Within r2SCAN+rVV10, Cu 3-atom cluster supported on TiN(111) with a complete NH layer occupying the next layer of N sites (most stable horizontal arrangement) (remark: a lower flat form between the capping groups may have been missed; an idealized termination) is found to have a shortest Cu-Cu bond length in the cluster of 2.26 Å, a shortest interatomic distance to H in the surface of 2.17 Å, a Q_Bader of the cluster of -0.38 e, a Σm_Hirshfeld over the cluster atoms (spin only) of 0.0 μB and a cluster–support adhesion energy, E_adh (gas-phase cluster fixed in the adsorbed geometry as reference, positive for binding) of 1.75 eV.
Within RPBE, copper cluster containing 5 atoms, supported on cobalt(0001) (most stable horizontal arrangement) is found to have a shortest Cu-Cu bond length in the cluster of 2.53 Å, a shortest interatomic distance to Co in the surface of 2.47 Å, a Q_Bader of the cluster of -0.10 e, a Σm_Hirshfeld over the cluster atoms (spin only) of 0.5 μB and a cluster–support adhesion energy, E_adh (gas-phase cluster fixed in the adsorbed geometry as reference, positive for binding) of 6.59 eV.
Within r2SCAN+rVV10, a 2-atom Cu cluster on Si(100)-(2×1), with one Cl on each dimer atom (lowest heaped or upright form) is found to have a shortest Cu-Cu bond length in the cluster of 2.23 Å, a shortest interatomic distance to Cl in the surface of 2.28 Å, a Q_Bader of the cluster of 0.24 e, a Σm_Hirshfeld over the cluster atoms (spin only) of 0.0 μB and a cluster–support adhesion energy, E_adh (gas-phase cluster fixed in the adsorbed geometry as reference, positive for binding) of 0.98 eV.
a cluster of 5 Cu atoms on adsorbate-free tetragonal W2N(001) isostructural with β-Mo2N (most stable horizontal arrangement) was studied in DFT-PBEsol (remark: the surface is metastable, as it has a lower form), where its shortest Cu-Cu bond length in the cluster equals 2.81 Å, its shortest interatomic distance to N in the surface equals 1.99 Å, its Q_Bader of the cluster equals -0.96 e, its Σm_Hirshfeld over the cluster atoms (spin only) equals 0.0 μB and its cluster–support adhesion energy, E_adh (gas-phase cluster fixed in the adsorbed geometry as reference, positive for binding) equals 14.87 eV.
Cu_4 cluster on the clean InP(110) surface (most stable 3D or vertical isomer) was studied in r2SCAN+rVV10 (remark: an atom lies within the surface), where its shortest Cu-Cu bond length in the cluster equals 2.48 Å, its shortest interatomic distance to P in the surface equals 2.28 Å, its Q_Bader of the cluster equals 0.51 e, its Σm_Hirshfeld over the cluster atoms (spin only) equals 0.0 μB and its cluster–support adhesion energy, E_adh (gas-phase cluster fixed in the adsorbed geometry as reference, positive for binding) equals 9.14 eV.
Cu_5 cluster on the clean RuO2(110) surface (most stable 3D or vertical isomer) was studied in DFT-PBEsol (remark: the slab's magnetism may be an artefact), where its shortest Cu-Cu bond length in the cluster equals 2.34 Å, its shortest interatomic distance to O in the surface equals 1.88 Å, its Q_Bader of the cluster equals 1.44 e, its Σm_Hirshfeld over the cluster atoms (spin only) equals 0.0 μB and its cluster–support adhesion energy, E_adh (gas-phase cluster fixed in the adsorbed geometry as reference, positive for binding) equals 7.94 eV.
a 3-atom copper cluster adsorbed on the hydrogen-passivated Si0.5Ge0.5(100)-(2×1) surface (one H on every dimer atom) (most stable 3D or vertical isomer) was studied in r2SCAN+rVV10, where its shortest Cu-Cu bond length in the cluster equals 2.31 Å, its shortest interatomic distance to H in the surface equals 1.64 Å, its Q_Bader of the cluster equals -0.03 e, its Σm_Hirshfeld over the cluster atoms (spin only) equals 0.3 μB and its cluster–support adhesion energy, E_adh (gas-phase cluster fixed in the adsorbed geometry as reference, positive for binding) equals 3.62 eV.
Within r2SCAN+rVV10, Cu_2 cluster on the clean m-ZrO2(-111) surface (most stable horizontal arrangement) is found to have a shortest Cu-Cu bond length in the cluster of 2.27 Å, a shortest interatomic distance to O in the surface of 1.97 Å, a Q_Bader of the cluster of 0.11 e, a Σm_Hirshfeld over the cluster atoms (spin only) of 0.0 μB and a cluster–support adhesion energy, E_adh (gas-phase cluster fixed in the adsorbed geometry as reference, positive for binding) of 2.72 eV.
copper cluster containing 4 atoms, supported on platinum(111) (most stable horizontal arrangement) was studied in r2SCAN+rVV10 (remark: the program warned about an electronic state), where its shortest Cu-Cu bond length in the cluster equals 2.46 Å, its shortest interatomic distance to Pt in the surface equals 2.48 Å, its Q_Bader of the cluster equals 0.98 e, its Σm_Hirshfeld over the cluster atoms (spin only) equals 0.0 μB and its cluster–support adhesion energy, E_adh (gas-phase cluster fixed in the adsorbed geometry as reference, positive for binding) equals 9.38 eV.
Within r2SCAN+rVV10, a 4-atom Cu cluster on Ru(0001), with a quarter layer of O in hcp hollows (2×2) (lowest heaped or upright form) (remark: the slab's magnetism may be an artefact) is found to have a shortest Cu-Cu bond length in the cluster of 2.37 Å, a shortest interatomic distance to Ru in the surface of 2.57 Å, a Q_Bader of the cluster of 0.45 e, a Σm_Hirshfeld over the cluster atoms (spin only) of 0.0 μB and a cluster–support adhesion energy, E_adh (gas-phase cluster fixed in the adsorbed geometry as reference, positive for binding) of 7.53 eV.
Within r2SCAN+rVV10, a 4-atom Cu cluster on monolayer MoS2 (lowest heaped or upright form) is found to have a shortest Cu-Cu bond length in the cluster of 2.25 Å, a shortest interatomic distance to S in the surface of 2.12 Å, a Q_Bader of the cluster of 0.53 e, a Σm_Hirshfeld over the cluster atoms (spin only) of 0.0 μB and a cluster–support adhesion energy, E_adh (gas-phase cluster fixed in the adsorbed geometry as reference, positive for binding) of 2.94 eV.
Cu_4 cluster on the clean MgO(100) surface (most stable 3D or vertical isomer) was studied in r2SCAN+rVV10, where its shortest Cu-Cu bond length in the cluster equals 2.26 Å, its shortest interatomic distance to O in the surface equals 1.90 Å, its Q_Bader of the cluster equals -0.28 e, its Σm_Hirshfeld over the cluster atoms (spin only) equals 0.0 μB and its cluster–support adhesion energy, E_adh (gas-phase cluster fixed in the adsorbed geometry as reference, positive for binding) equals 2.85 eV.
Cu_5/ML-WSe2 (ML = monolayer) (most stable horizontal arrangement) was studied in r2SCAN+rVV10 (remark: the flat form isn't level), where its shortest Cu-Cu bond length in the cluster equals 2.34 Å, its shortest interatomic distance to Se in the surface equals 2.38 Å, its Q_Bader of the cluster equals 0.33 e, its Σm_Hirshfeld over the cluster atoms (spin only) equals 0.6 μB and its cluster–support adhesion energy, E_adh (gas-phase cluster fixed in the adsorbed geometry as reference, positive for binding) equals 2.68 eV.
Within r2SCAN+rVV10, a 3-atom Cu nanocluster on the clean (10-10) face of wurtzite-type ZnO (most stable horizontal arrangement) is found to have a shortest Cu-Cu bond length in the cluster of 2.31 Å, a shortest interatomic distance to O in the surface of 1.91 Å, a Q_Bader of the cluster of 0.47 e, a Σm_Hirshfeld over the cluster atoms (spin only) of 0.6 μB and a cluster–support adhesion energy, E_adh (gas-phase cluster fixed in the adsorbed geometry as reference, positive for binding) of 4.52 eV.
Within DFT-PBEsol, a 3-atom Cu cluster on Ti(0001) (lowest flat-lying form) (remark: the program warned about an electronic state; the slab's magnetism may be an artefact) is found to have a shortest Cu-Cu bond length in the cluster of 2.53 Å, a shortest interatomic distance to Ti in the surface of 2.41 Å, a Σm_Hirshfeld over the cluster atoms (spin only) of 0.0 μB and a cluster–support adhesion energy, E_adh (gas-phase cluster fixed in the adsorbed geometry as reference, positive for binding) of 8.79 eV.
Within DFT-PBEsol, a supported Cu_4 cluster on bare c-TaN(100) with a distorted substrate (most stable 3D or vertical isomer) (remark: a soft, vacancy-free slab, unlike the real crystal) is found to have a shortest Cu-Cu bond length in the cluster of 2.29 Å, a shortest interatomic distance to N in the surface of 1.91 Å, a Q_Bader of the cluster of -0.11 e, a Σm_Hirshfeld over the cluster atoms (spin only) of 0.0 μB and a cluster–support adhesion energy, E_adh (gas-phase cluster fixed in the adsorbed geometry as reference, positive for binding) of 5.44 eV.